HSE06 on r2SCAN geometries gives an O atom (bonded to 2 In and 2 Ga; to 2 In and 1 Ga without the defect; 3.32 Å from the defect) at an O vacancy holding one H (charge -1; as H on metal; the missing O was bonded to 2 In, 1 Ga and 1 Zn; nearest metals In at 1.5 Å, In at 1.8 Å, In at 2.6 Å, In at 2.8 Å and Ga at 3.4 Å) in a-InGaZnO (In:Ga:Zn = 2:3:1) (remark: such values missed their lab check; a learned potential made the glass; metals trap two of the electrons, and in HSE06 such forms are almost never as stable as charge +1) a ¹⁷O quadrupole coupling C_Q (eQV_zz/h) of -3.63 MHz.

r2SCAN+rVV10 gives monoclinic (P21/c) Hf0.5Zr0.5O2 with Si on 6.25% of the cation sites (clamped to the polar phase's (111) plane at -1% biaxial strain, in its own lowest orientation, one quasi-random Hf15Zr15Si2O64 cell) (remark: the monoclinic phase is strongly distorted) a volume per cation of 34.65 Å^3 and a mean biaxial stress (tension positive) of 1.6 GPa.

a mean-field microkinetic model on optB88-vdW//rev-vdW-DF2 (worse than guessing on published processes) predicts that thermal atomic layer deposition of RhAl from sequential pulses of Rh(acac)3 and AlH(CH₃)₂ on the Al/Rh-terminated RhAl(110) surface (doses: 10 Pa for 2 s then 100 Pa for 10 s, with 5 s purges, acac: acetylacetonate) (remark: this model missed its lab check; the model has no sink for the precursor's carbon, so any that stays limits growth; no growth of RhAl, with solid C favoured; that may be false, as this functional puts deposition too far uphill; not yet steady) has a net Al GPC at 200 °C of 0.037 atoms/nm² and a net Rh GPC at 200 °C of 0.00 atoms/nm².

r2SCAN on HSE06 geometries predicts that a substitutional Ga impurity at the Si site in low quartz (O₂Si) (charge +1, spin 1, about C1 symmetry, nucleus: O with 2 Si at 1.59 to 1.64 Å, 2.56 Å from the atom with the most spin) (remark: HSE06, which gave the structure, may spread the hole too far; in a test radical the isotropic part was over 25% off the all-electron value) has a ¹⁷O A_iso of -2.21 MHz and an A_dip(¹⁷O) (A∥ = A_iso + 2A_dip) of -4.90 MHz.

GGA-PBEsol predicts that the band of the bend of GeH bonded to three Ge (8 modes per cell) on Ge(100)-(2×1), with one SH and one H on each dimer, and every SH on the same side of the row (1.3 nm² cell) has a harmonic vibrational frequency (intensity-weighted average) of 521 cm⁻¹.

HSE predicts that AlB2-type B₂Mg (remark: not checked against measurements) has a ρ₀λ product along a (constant mean free path approximation) of 9.37 ×10⁻¹⁶ Ω m², a (ρ₀λ)_c, constant mean free path of 10.6 ×10⁻¹⁶ Ω m² and a (ρ₀λ)_avg, average over transport directions, constant mean free path of 9.75 ×10⁻¹⁶ Ω m².

B2GP-PLYP-D3(BJ)//ωB97X-D3(BJ) gives the gas-phase dissociation SiF2(OMe) → SiF2 + OCH3 (remark: not checked against measurements) a BDE at 0 K of 2.92 eV.

one-shot HSE06 on r2SCAN+rVV10 orbitals and geometries predicts that a freestanding (111)-oriented monoclinic Hf₀.₅Zr₀.₅O₂ (P21/c) thin film with a thickness of 5 cation layers (Hf and Zr on alternating planes, each surface covered with 1 H₂O per 49 Å² cell) (remark: the same calculation in r2SCAN+rVV10 missed its lab check) has a surface energy per unit area (mean of both faces, relative to the crystal and free H2O at 0 K) of 0.81 J/m^2 and a binding energy per adsorbed H₂O relative to the pristine film (negative for favorable binding) of -1.492 eV.

r2SCAN+rVV10 gives a single Ag adatom on freestanding monolayer graphene with a divacancy edged by 4 alternating N and O dopants (remark: this method missed its lab check) a binding energy at the global-minimum site with respect to the free atom, positive if bound of 1.40 eV, an energy at the penetration transition state, referenced to the free atom of -0.09 eV, a lowest-energy-site energy with respect to bulk silver of 1.76 eV, a relative energy of the pass-through transition state (zero: Ag atom in its bulk) of 3.08 eV, a most favourable site energy, adatom on the perfect sheet taken as zero of -1.12 eV and an E_TS for penetration vs. adatom on the pristine sheet of 0.19 eV.

CCSD(T)//ωB97X-D3(BJ) gives gaseous CF2Br (name: bromodifluoromethyl radical) an adiabatic IE of 8.36 eV.

r²SCAN gives a substitutional Ti impurity at the Hf site in ferroelectric orthorhombic HfO₂ (N↑ − N↓ equivalent to 0 μB at q = 0 and 1 μB at q = -1) a configuration-coordinate difference ΔQ between the q = 0 and q = -1 equilibrium geometries of 1.71 amu^½ Å and a maximum atomic displacement between charge states 0 and -1 of 0.15 angstrom.

B3LYP-D4/C-PCM with no outer waters gives aqueous-phase [Pd(C₃H₄N₂)(H₂O)₃]2+ (square planar, singlet, ligand bound by 1 ring N, protonated at ring N; ligand, in any protonation state: pyrazole) an O–H bond length for the most positively charged H of 0.976 angstrom, an E_ZPE of 396.3 kJ mol⁻¹ and a coordination number of Pd of 4.

harmonic transition-state theory on r2SCAN+rVV10//rev-vdW-DF2 predicts that the conversion of cyclo[C(CH₃)(SiCl₂)CHCHCHCH]* to cyclo[C(CH₃)(SiCl)CHCHCHCH]* + Cl* over PtSi(011) (Si-terminated, axes chosen so that b < a < c) (remark: the same calculation in rev-vdW-DF2 missed its lab check on barriers; the surface itself rearranges) has a log10 k_b (s⁻¹ per site, unit coverages) at 300 °C of 7.0.

harmonic transition-state theory on optB88-vdW//rev-vdW-DF2 predicts that the reaction ring-C6* → chain-C6* on Co/Si-terminated CoSi(100) (chain-C6: a chain of bare carbon atoms, ring-C6: a ring of bare carbon atoms) (remark: the same calculation in rev-vdW-DF2 missed its lab check on barriers; the surface itself rearranges; the barrier may be too low, as DFT didn't follow the whole path) has a decadic logarithm of the forward rate coefficient in s⁻¹ at 200 °C of 7.5, a decadic logarithm of the forward rate coefficient in s⁻¹ at 300 °C of 8.5, a decadic logarithm of the forward rate coefficient in s⁻¹ at 400 °C of 9.3 and a log10(k_−1/s⁻¹), reverse step, T = 300 °C of -4.0.

r2SCAN-D4//ωB97X-D3(BJ) predicts that NbF₅ + SiCl₂ → Nb(SiCl₂F)F₄ (insertion, gas phase) (remark: the same calculation in ωB97M-V missed its lab check on transition metals' reaction enthalpies) has a ΔH_rxn at 298 K of -124.4 kJ mol⁻¹.

rev-vdW-DF2 gives vanadium on W's site beside a vacancy of S in free-standing monolayer 2H-WS₂ (remark: not checked against measurements) a binding energy of the complex (energy released on pairing) for neutral pair from neutral constituents of 0.05 eV.

optB88-vdW//r2SCAN+rVV10 gives the reaction O-H* + Hf(MeCp)2Me(OMe) → O-Hf(MeCp)2(OMe)* + CH4 (Hf(MeCp)2Me(OMe) = methoxo(methyl)bis(methylcyclopentadienyl)hafnium) on amorphous MoO₃ slab with a surface OH density of 4.1 per nm², modeling the native oxide on molybdenum (1.46 nm² supercell) (remark: r2SCAN+rVV10 missed its lab check on barriers; a lower, reacted state exists; an electron probably moves on adsorption; from a constrained structure, not a true saddle; one patch of a glass that a learned potential made) a reaction barrier from the adsorbed state of 0.78 eV.

ωB97X-D3(BJ) predicts that gaseous NbOF3 (name: trifluorooxoniobium) has a r(Nb-O) of 1.676 angstrom, a Nb–F distance (center to ligand) of 1.862 angstrom, a θ(F–Nb–F) of 111 degrees and a F–Nb–O interatomic angle of 108 degrees.

HSE06 ΔSCF on r2SCAN+rVV10 geometries gives an Al atom (in C3H9AlNO; bonded to O and N, and to 2 N of the surface) of the adsorbed product of the step N-AlMe(OiPr)* + NH3 → N-Al(NH2)(OiPr)* + CH4 (earlier: AlMe2(OiPr) monomer binds at N-H and loses Me as CH4) on AlN(101̄0) with one NH₂ adsorbed at each top-layer Al site and one H at each top-layer N site (adsorption density 1.08 nm⁻²) (remark: not checked against measurements; the product may have lower forms) a shift in aluminum 2p3/2 binding energy from that of aluminum bonded to O and 2 C in dimethylaluminium isopropoxide vapour of -1.77 eV.

PBEsol on rescaled r2SCAN geometries (VASP) gives Tl_Ga at the (111) intrinsic stacking fault in GaP (F4̄3m, no. 216) (0 charge state, referenced to the corresponding site in the bulk) (remark: not checked against measurements) a site energy ΔE in a hexagonal (h) stacking environment, 0.4 Å from the centre of the planar defect towards the cation-terminated face of -0.032 eV and an E_site (hexagonal stacking, 2.8 Å from the fault midplane toward the anion face) of -0.026 eV.

CCSD(T)//ωB97X-D3(BJ) gives the ionizing collision of an electron with a free SeO₂Br molecule producing SeO₂ + Br⁺ + 2e (remark: not checked against measurements) a reaction threshold energy from thermochemistry at 0 K of 11.69 eV.

r2SCAN+rVV10 gives H2 adsorbed on a full inhibitor layer of benzaldehyde (bound by benzaldehyde → C7H5O* + ½ H2; 2.0 per nm²) on clean Mo(110) (1.54 nm² supercell) (remark: this method missed its lab check on layers' densities and losses) an E_ads of the molecule (negative = bound) of -0.34 eV.

r²SCAN gives an O atom (of a hydroxyl; neighbours Zn at 1.94 Å (which has 3 O), Zn at 2.01 Å (4 O), Zn at 2.15 Å (4 O); H at 0.994 Å; 0.99 Å from the defect) at interstitial H (charge +1; as a hydroxyl; nearest metals Zn at 2.4 Å, Zn at 2.5 Å, Zn at 2.5 Å, Zn at 2.6 Å and Ga at 2.8 Å) in a-InGaZnO (In:Ga:Zn = 1:3:6) (remark: not checked against measurements; a learned potential made the glass; without the cell's charged background, about 0.2 eV higher per unit of positive charge; with the core hole its sign may differ) an initial-state O 1s core-level binding energy shift relative to the O average in the defect-free film of 1.49 eV and an initial-state oxygen 1s core-electron binding energy minus that of the same atom without the defect of 1.78 eV.

ωB97M-V/SMD//B3LYP-D4 gives Si–Si scission by aqueous NH₄⁺/HF₂⁻ in Si(SiH₃)₂(OH)-SiH₃ (Si cluster model) (reactants plus 3 explicit H2O, preformed etchant complex conc. 1 M, associative mechanism, alt. to lowest path found) (remark: this method missed its lab check; rough, as a constrained structure stands in for a saddle) a ΔG‡(25 °C, largest rise from reactants or any earlier minimum) of 88.1 kJ mol⁻¹.